Simulation summary

- HfZrTi₂O₈ (No. 3), Nb-on-Ti substitution (Nb_Ti) (site 2 of 2), site fraction 1/4: DFT (r2SCAN) unit-cell edge length a 4.788 Å, unit-cell parameter b 5.665 Å, lattice constant c 5.074 Å, mean distance between the dopant and its 4 nearest neighbours 1.976 Å, relative change in volume per atom 1.450 %
- Ti₇NbC₄ (No. 160): DFT (PBE) unit-cell edge length a 6.131 Å, lattice constant c 14.96 Å
- wurtzite gallium antimonide (No. 186): DFT (r2SCAN) unit-cell edge length a 4.321 Å, lattice constant c 7.129 Å, calculated density 5.515 g cm⁻³, average nearest-neighbour interatomic distance 2.652 Å, shortest interatomic distance 2.652 Å [measured: GaSb (F-43m): density 5.6137 g/cm³ (single crystal, 298 K)]
- CdZn2S3 (P3m1): DFT (PBE) unit-cell edge length a 3.954 Å, lattice constant c 19.59 Å
- Ge₃Si (No. 160): DFT (r2SCAN) unit-cell edge length a 3.965 Å, lattice constant c 19.42 Å
- TaNiAl2 (I-4m2): DFT (LDA) unit-cell edge length a 3.750 Å, lattice constant c 8.001 Å, calculated density 8.666 g cm⁻³, average nearest-neighbour interatomic distance 2.652 Å, shortest interatomic distance 2.652 Å
- Mg₂PdAg (No. 65), Au-on-Ag substitution (Au_Ag), doped at 1 in 8, biaxially strained by +1.2% in the (110) plane: DFT (PBE) unit-cell edge length a 4.532 Å, unit-cell parameter b 4.627 Å, lattice constant c 6.722 Å, mean distance between the dopant and its 14 nearest neighbours 3.065 Å, relative change in volume per atom -0.152 %
- In3NP2 (Pm), C substituting for N (site 2 of 2), 1 in 4: DFT (r2SCAN) unit-cell edge length a 6.938 Å, unit-cell parameter b 3.894 Å, lattice constant c 9.759 Å, mean distance between the dopant and its 4 nearest neighbours 2.209 Å, relative change in volume per atom 0.417 %
- Bi₂Pd (No. 139), As-on-Bi substitution (As_Bi), doped at 1 in 18, biaxially strained by -1.2% in the (001) plane: PBE+D3(BJ) unit-cell edge length a 3.334 Å, lattice constant c 12.75 Å, mean distance between the dopant and its 13 nearest neighbours 3.293 Å, relative change in volume per atom -0.941 %
- Ti2CN (R-3m), Pb substituting for Ti, 1 in 14: DFT (PBE) unit-cell edge length a 3.076 Å, lattice constant c 15.10 Å, mean distance between the dopant and its 6 nearest neighbours 2.303 Å, relative change in volume per atom 4.346 %
- Cd₄As₂S (No. 156): DFT (PBEsol) unit-cell edge length a 4.447 Å, lattice constant c 11.64 Å, calculated density 5.258 g cm⁻³, average nearest-neighbour interatomic distance 2.514 Å, shortest interatomic distance 2.392 Å
- HfZrSi₂O₈ (No. 119), Ga-on-Si substitution (Ga_Si) (site 1 of 2), site fraction 1/6: DFT (PBEsol) unit-cell edge length a 6.604 Å, lattice constant c 6.063 Å, mean distance between the dopant and its 4 nearest neighbours 1.795 Å, relative change in volume per atom 1.947 %
- AlTaCSi (No. 160): DFT (r2SCAN) unit-cell edge length a 3.038 Å, lattice constant c 19.73 Å, calculated density 7.833 g cm⁻³, average nearest-neighbour interatomic distance 2.244 Å, shortest interatomic distance 2.027 Å
- barium pernitride (No. 15), Se-on-N substitution (Se_N), site fraction 1/16: DFT (r2SCAN) unit-cell edge length a 7.209 Å, unit-cell parameter b 4.514 Å, lattice constant c 7.418 Å, average distance from the impurity site to its closest neighbour 1.825 Å, relative change in volume per atom 5.237 %
- MgCd₂PAs (No. 156): DFT (PBEsol) unit-cell edge length a 4.219 Å, lattice constant c 6.805 Å, calculated density 5.620 g cm⁻³, average nearest-neighbour interatomic distance 2.689 Å, shortest interatomic distance 2.624 Å
- LiPt₇ (No. 225), Ni-on-Pt substitution (Ni_Pt) (next to 2 Li and 10 Pt), site fraction 1/28: DFT (PBE) unit-cell edge length a 7.825 Å, mean distance between the dopant and its 12 nearest neighbours 2.737 Å, relative change in volume per atom -0.875 %
- NaZnSb, (100) film, about 9 Å thick: DFT (PBE) unit-cell edge length a 4.463 Å, unit-cell parameter b 7.488 Å, average nearest-neighbour interatomic distance 2.852 Å, vertical distance between the top and bottom atoms 6.905 Å
- HfS3, sheet: DFT (PBE) unit-cell edge length a 3.619 Å, unit-cell parameter b 5.147 Å, average nearest-neighbour interatomic distance 2.348 Å, vertical distance between the top and bottom atoms 5.892 Å, average distance from Hf to its 8 nearest neighbors 2.636 Å
- Zr₂GeSi₃ (No. 12): DFT (PBE) unit-cell edge length a 14.86 Å, unit-cell parameter b 3.733 Å, lattice constant c 7.437 Å, calculated density 5.463 g cm⁻³, average nearest-neighbour interatomic distance 2.587 Å, angle β between the conventional lattice vectors a and c 90.00 degrees
- zincblende cadmium oxide: DFT (PBE) unit-cell edge length a 5.148 Å
- lead metagermanate (No. 8): DFT (LDA) unit-cell edge length a 13.64 Å, unit-cell parameter b 2.957 Å, lattice constant c 7.231 Å, calculated density 7.613 g cm⁻³, average nearest-neighbour interatomic distance 1.907 Å, angle β between the conventional lattice vectors a and c 101.3 degrees [measured: PbGeO3 (phase not stated): density 6.54 g/cm³ (single crystal)]
- C16 Zr2Ni (I4/mcm), Ta substituting for Zr, 1 in 16: DFT (PBE) unit-cell edge length a 6.485 Å, lattice constant c 5.206 Å, mean distance between the dopant and its 15 nearest neighbours 3.120 Å, relative change in volume per atom -1.115 %
- alpha-germanium telluride (No. 160): DFT (PBE) unit-cell edge length a 4.220 Å, lattice constant c 10.87 Å [measured: a = 4.156, c = 10.663 Å (rhombohedral, hexagonal axes)]
- In₃AlGaP₅ (No. 8): DFT (PBEsol) unit-cell edge length a 20.94 Å, unit-cell parameter b 4.030 Å, lattice constant c 5.713 Å, calculated density 4.268 g cm⁻³, average nearest-neighbour interatomic distance 2.417 Å, angle β between the conventional lattice vectors a and c 105.8 degrees